First-principles data

Compound, Symmetry, Case, Method, Remark, "Orbital contribution to the transverse MR ratio (3-axis avg., B·λ = 100 T·nm) [%]", "Orbital contribution to the transverse MR ratio (3-axis avg., B·λ = 1000 T·nm) [%]", "Longitudinal orbital magnetoresistance Δρ/ρ at Bℓ = 100 T nm, averaged over three axes [%]", "Longitudinal orbital magnetoresistance Δρ/ρ at Bℓ = 1000 T nm, averaged over three axes [%]"
SrPt2As2, P4/nmm, r2SCAN structure, HSE06 + Boltzmann transport with a constant mean free path, not checked against measurements, 2.3, 51, 1.2, 15